amorphous phase of In-Ga-Zn-O with 1:4:1 cation stoichiometry, O atom (bonded to 2 In and 1 Ga at 1.85 to 2.19 Å), defect-free, melt-quenched sample 6
functional: HSE06 on r²SCAN geometries
remark: such values missed their lab check; a learned potential made the glass
oxygen-17 quadrupolar coupling C_Q: 5.23 MHz

amorphous phase of In-Ga-Zn-O with 4:1:1 cation stoichiometry, O atom (bonded to 3 In and 1 Zn; 2.89 Å from the defect) at an O vacancy holding one H (charge -1; as H on metal; the missing O was bonded to 1 In and 2 Ga; nearest metals Ga at 1.6 Å, In at 1.7 Å, Ga at 2.1 Å, In at 3.5 Å and In at 3.6 Å)
functional: HSE06 on r²SCAN geometries
remark: such values missed their lab check; a learned potential made the glass; it may ionize in a larger cell; metals trap two of the electrons, and in HSE06 such forms are almost never as stable as charge +1
oxygen-17 quadrupolar coupling C_Q: -2.19 MHz

glassy In2O3, O atom (bonded to 4 In; 2.69 Å from the defect) at an O vacancy (charge +2; the missing O was bonded to 3 In; nearest metals In at 2.2 Å, In at 2.3 Å, In at 2.4 Å, In at 3.1 Å and In at 3.2 Å)
functional: LAK on r²SCAN geometries
remark: such values missed their lab check; a learned potential made the glass
oxygen-17 quadrupolar coupling C_Q: -2.15 MHz

amorphous phase of In-Ga-Zn-O with 3:1:1 cation stoichiometry, O atom (bonded to 3 In and 1 Zn; 3.62 Å from the defect) at interstitial H (charge +1; as a hydroxyl; nearest metals Zn at 2.4 Å, In at 2.6 Å, In at 2.7 Å, In at 2.8 Å and In at 3.4 Å)
functional: DFT (r2SCAN)
remark: such values missed their lab check; a learned potential made the glass
oxygen-17 quadrupolar coupling C_Q: -2.02 MHz
ηQ: 0.49

In-Zn-O in the amorphous phase (In:Zn at. ratio 1:5), O atom (bonded to 2 In and 2 Zn at 1.97 to 2.33 Å), defect-free, melt-quenched sample 6
functional: HSE06 on r²SCAN geometries
remark: such values missed their lab check; a learned potential made the glass
oxygen-17 quadrupolar coupling C_Q: 1.78 MHz

amorphous phase of In-Ga-Zn-O with 2:3:1 cation stoichiometry, O atom (bonded to 2 In and 1 Zn; 3.74 Å from the defect) at an O vacancy with one H 2.9 Å away (charge -1; as H on metal; the missing O was bonded to 1 In and 2 Ga; the metals nearest to the vacant site are Ga at 1.4 Å, Ga at 1.6 Å, In at 2.2 Å, Ga at 2.8 Å and Ga at 3.5 Å)
functional: DFT (r2SCAN)
remark: such values missed their lab check; a learned potential made the glass; metals trap two of the electrons, and in HSE06 such forms are almost never as stable as charge +1
oxygen-17 quadrupolar coupling C_Q: 3.34 MHz
ηQ: 0.40

amorphous Ga-Zn oxide (Ga:Zn = 1:1), O atom (bonded to 1 Ga and 2 Zn at 1.82 to 1.91 Å) (the lower in coupling of 2 such), defect-free, quenched sample 7
functional: DFT (r2SCAN)
remark: such values missed their lab check; a learned potential made the glass; the sign means little, as η is near 1
oxygen-17 quadrupolar coupling C_Q: -5.12 MHz
ηQ: 0.92

amorphous In-Ga-Zn oxide (In:Ga:Zn = 5:1:3), O atom (bonded to 2 In and 1 Zn; 3.85 Å from the defect) at an O vacancy holding one H (charge -1; as H on metal; the missing O was bonded to 4 In; nearest metals In at 1.8 Å, In at 1.9 Å, In at 2.1 Å, In at 2.8 Å and Ga at 3.7 Å)
functional: LAK on r²SCAN geometries
remark: such values missed their lab check; a learned potential made the glass; it may ionize in a larger cell; metals trap two of the electrons, and in HSE06 such forms are almost never as stable as charge +1
oxygen-17 quadrupolar coupling C_Q: 2.77 MHz

In-Zn-O in the amorphous phase (In:Zn at. ratio 5:1), O atom (bonded to 3 In; 2.70 Å from the defect) at interstitial H (charge +1; as a hydroxyl; nearest metals In at 2.6 Å, In at 2.8 Å, In at 2.9 Å, In at 2.9 Å and In at 3.1 Å)
functional: HSE06 on r²SCAN geometries
remark: such values missed their lab check; a learned potential made the glass
oxygen-17 quadrupolar coupling C_Q: 3.96 MHz

amorphous In-Ga-Zn oxide (In:Ga:Zn = 5:1:6), O atom (bonded to 1 In, 1 Ga and 2 Zn at 1.86 to 2.25 Å), defect-free, quenched sample 7
functional: HSE06 on r²SCAN geometries
remark: such values missed their lab check; a learned potential made the glass; the sign means little, as η is near 1
oxygen-17 quadrupolar coupling C_Q: 3.86 MHz

amorphous In-Zn oxide (In:Zn = 1:2), O atom (bonded to 4 Zn; 3.07 Å from the defect) at interstitial H (charge -1; as a hydroxyl; nearest metals Zn at 2.4 Å, Zn at 2.4 Å, In at 2.6 Å, In at 2.7 Å and Zn at 2.7 Å)
functional: HSE06 on r²SCAN geometries
remark: such values missed their lab check; a learned potential made the glass; it may ionize in a larger cell; metals trap two of the electrons, and in HSE06 such forms are almost never as stable as charge +1; includes a lasting rearrangement of the glass
oxygen-17 quadrupolar coupling C_Q: -1.61 MHz

amorphous phase of In-Ga-Zn-O with 1:3:6 cation stoichiometry, O atom (bonded to 1 In and 2 Zn at 1.92 to 2.02 Å), defect-free, melt-quenched sample 7
functional: DFT (r2SCAN)
remark: such values missed their lab check; a learned potential made the glass
oxygen-17 quadrupolar coupling C_Q: 5.52 MHz
ηQ: 0.36

In-Ga-O in the amorphous phase (In:Ga at. ratio 3:1), O atom (bonded to 1 In and 2 Ga at 1.87 to 2.20 Å), defect-free, melt-quenched sample 5
functional: HSE06 on r²SCAN geometries
remark: such values missed their lab check; a learned potential made the glass
oxygen-17 quadrupolar coupling C_Q: 3.97 MHz

In-Zn-O in the amorphous phase (In:Zn at. ratio 2:1), O atom (bonded to 3 In at 2.05 to 2.12 Å), defect-free, melt-quenched sample 3
functional: DFT (r2SCAN)
remark: such values missed their lab check; a learned potential made the glass
oxygen-17 quadrupolar coupling C_Q: 3.89 MHz
ηQ: 0.85

In-Ga-O in the amorphous phase (In:Ga at. ratio 1:5), O atom (bonded to 1 In and 2 Ga at 1.84 to 2.23 Å), defect-free, melt-quenched sample 8
functional: DFT (r2SCAN)
remark: such values missed their lab check; a learned potential made the glass
oxygen-17 quadrupolar coupling C_Q: 6.38 MHz
ηQ: 0.69

Ga-Zn-O in the amorphous phase (Ga:Zn at. ratio 2:1), O atom (bonded to 2 Ga and 1 Zn at 1.81 to 1.93 Å), defect-free, melt-quenched sample 5
functional: HSE06 on r²SCAN geometries
remark: such values missed their lab check; a learned potential made the glass
oxygen-17 quadrupolar coupling C_Q: 5.03 MHz

amorphous phase of In-Ga-Zn-O with 4:2:3 cation stoichiometry, O atom (bonded to 1 In and 2 Ga; 2.62 Å from the defect) at an O vacancy with one H 2.2 Å away (charge -1; as H on metal; the missing O was bonded to 2 In and 2 Ga; the metals nearest to the vacant site are In at 1.5 Å, Zn at 1.7 Å, In at 2.3 Å, Ga at 2.8 Å and Ga at 3.7 Å)
functional: LAK on r²SCAN geometries
remark: such values missed their lab check; a learned potential made the glass; metals trap two of the electrons, and in HSE06 such forms are almost never as stable as charge +1; the sign means little, as η is near 1
oxygen-17 quadrupolar coupling C_Q: -3.88 MHz

In-Zn-O in the amorphous phase (In:Zn at. ratio 1:3), O atom (bonded to 2 In and 1 Zn at 1.93 to 2.10 Å), defect-free, melt-quenched sample 5
functional: DFT (r2SCAN)
remark: such values missed their lab check; a learned potential made the glass
oxygen-17 quadrupolar coupling C_Q: 5.43 MHz
ηQ: 0.48

In-Ga-O in the amorphous phase (In:Ga at. ratio 2:1), O atom (bonded to 3 In and 1 Ga at 1.84 to 2.34 Å), defect-free, melt-quenched sample 5
functional: HSE06 on r²SCAN geometries
remark: such values missed their lab check; a learned potential made the glass
oxygen-17 quadrupolar coupling C_Q: 2.52 MHz

amorphous phase of In-Ga-Zn-O with 1:2:1 cation stoichiometry, O atom (bonded to 2 Ga and 1 Zn; 2.89 Å from the defect) at an O vacancy (charge 0; the missing O was bonded to 1 In and 2 Ga; nearest metals Ga at 1.4 Å, Ga at 1.5 Å, In at 3.3 Å, In at 3.4 Å and Ga at 3.5 Å)
functional: LAK on r²SCAN geometries
remark: such values missed their lab check; a learned potential made the glass; includes a lasting rearrangement of the glass
oxygen-17 quadrupolar coupling C_Q: 5.13 MHz

Ga-Zn-O in the amorphous phase (Ga:Zn at. ratio 1:5), O atom (bonded to 1 Ga and 2 Zn; 3.11 Å from the defect) at interstitial H (charge -1; as a hydroxyl; nearest metals Ga at 2.3 Å, Zn at 2.6 Å, Zn at 2.7 Å, Ga at 2.7 Å and Ga at 3.4 Å)
functional: DFT (r2SCAN)
remark: such values missed their lab check; a learned potential made the glass; metals trap two of the electrons, and in HSE06 such forms are almost never as stable as charge +1
oxygen-17 quadrupolar coupling C_Q: 5.47 MHz
ηQ: 0.36

amorphous InGaZnO4 of low density (5.24 g/cm³), O atom (bonded to 1 In and 2 Ga; 2.81 Å from the defect) at an O vacancy with one H 2.8 Å away (charge -1; as H on metal; the missing O was bonded to 2 Ga and 2 Zn; the metals nearest to the vacant site are Ga at 1.5 Å, Ga at 1.6 Å, Zn at 2.5 Å, Zn at 2.8 Å and Ga at 3.6 Å)
functional: LAK on r²SCAN geometries
remark: such values missed their lab check; a learned potential made the glass; metals trap two of the electrons, and in HSE06 such forms are almost never as stable as charge +1
oxygen-17 quadrupolar coupling C_Q: 4.13 MHz

amorphous In-Zn oxide (In:Zn = 1:1), O atom (bonded to 1 In and 3 Zn; 3.33 Å from the defect) at an O vacancy (charge 0; the missing O was bonded to 1 In and 2 Zn; nearest metals Zn at 1.4 Å, Zn at 1.7 Å, In at 1.9 Å, Zn at 3.4 Å and Zn at 3.5 Å)
functional: HSE06 on r²SCAN geometries
remark: such values missed their lab check; a learned potential made the glass; the sign means little, as η is near 1
oxygen-17 quadrupolar coupling C_Q: 2.82 MHz

amorphous In-Ga oxide (In:Ga = 1:1), O atom (bonded to 1 In and 2 Ga; 2.43 Å from the defect) at interstitial H (charge -1; as a hydroxyl; nearest metals Ga at 2.4 Å, In at 2.7 Å, In at 2.8 Å, Ga at 3.0 Å and Ga at 3.1 Å)
functional: HSE06 on r²SCAN geometries
remark: such values missed their lab check; a learned potential made the glass; it may ionize in a larger cell; metals trap two of the electrons, and in HSE06 such forms are almost never as stable as charge +1
oxygen-17 quadrupolar coupling C_Q: 4.38 MHz

amorphous In-Ga oxide (In:Ga = 1:2), O atom (bonded to 2 In and 2 Ga; 2.79 Å from the defect) at interstitial H (charge -1; as H on metal; nearest metals In at 1.8 Å, In at 1.9 Å, Ga at 2.6 Å, Ga at 3.0 Å and Ga at 3.1 Å)
functional: DFT (r2SCAN)
remark: such values missed their lab check; a learned potential made the glass; usually not the lowest form at this charge; includes a lasting rearrangement of the glass
oxygen-17 quadrupolar coupling C_Q: -2.96 MHz
ηQ: 0.52

amorphous phase of In-Ga-Zn-O with 2:1:3 cation stoichiometry, O atom (bonded to 2 In and 1 Zn; 3.79 Å from the defect) at two interstitial H from a split H2 (charge 0; as one H on metal and a hydroxyl; the metals nearest to either H are Zn at 1.7 Å, Zn at 1.8 Å, Zn at 2.2 Å, In at 2.6 Å and In at 2.8 Å)
functional: DFT (r2SCAN)
remark: such values missed their lab check; a learned potential made the glass; the sign means little, as η is near 1
oxygen-17 quadrupolar coupling C_Q: 4.67 MHz
ηQ: 0.94

Ga-Zn-O in the amorphous phase (Ga:Zn at. ratio 1:2), O atom (bonded to 2 Ga and 1 Zn; 3.05 Å from the defect) at an O vacancy (charge +2; the missing O was bonded to 3 Zn; nearest metals Zn at 1.8 Å, Zn at 1.9 Å, Ga at 3.0 Å, Ga at 3.1 Å and Ga at 3.2 Å)
functional: DFT (r2SCAN)
remark: such values missed their lab check; a learned potential made the glass; includes a lasting rearrangement of the glass
oxygen-17 quadrupolar coupling C_Q: 5.72 MHz
ηQ: 0.60

glassy Ga2O3, O atom (bonded to 3 Ga; 3.19 Å from the defect) (the higher in coupling of 2 such) at interstitial H (charge -1; as a hydroxyl; nearest metals Ga at 2.4 Å, Ga at 2.5 Å, Ga at 2.6 Å, Ga at 2.6 Å and Ga at 2.9 Å)
functional: DFT (r2SCAN)
remark: such values missed their lab check; a learned potential made the glass; metals trap two of the electrons; includes a lasting rearrangement of the glass
oxygen-17 quadrupolar coupling C_Q: 3.89 MHz
ηQ: 0.54

Ga-Zn-O in the amorphous phase (Ga:Zn at. ratio 5:1), O atom (bonded to 3 Ga at 1.87 to 1.89 Å), defect-free, melt-quenched sample 7
functional: DFT (r2SCAN)
remark: such values missed their lab check; a learned potential made the glass
oxygen-17 quadrupolar coupling C_Q: 5.86 MHz
ηQ: 0.18

amorphous In-Ga-Zn oxide (In:Ga:Zn = 2:1:2), O atom (bonded to 1 In, 1 Ga and 1 Zn at 1.83 to 2.25 Å), defect-free, quenched sample 7
functional: HSE06 on r²SCAN geometries
remark: such values missed their lab check; a learned potential made the glass
oxygen-17 quadrupolar coupling C_Q: 6.04 MHz

amorphous phase of In-Ga-Zn-O with 1:1:2 cation stoichiometry, O atom (bonded to 2 Ga and 1 Zn; 3.95 Å from the defect) at an O vacancy holding one H (charge +1; as H on metal; the missing O was bonded to 2 Ga and 1 Zn; nearest metals Ga at 1.7 Å, Zn at 2.1 Å, Ga at 2.4 Å, Zn at 3.5 Å and Zn at 3.6 Å)
functional: HSE06 on r²SCAN geometries
remark: such values missed their lab check; a learned potential made the glass
oxygen-17 quadrupolar coupling C_Q: 5.96 MHz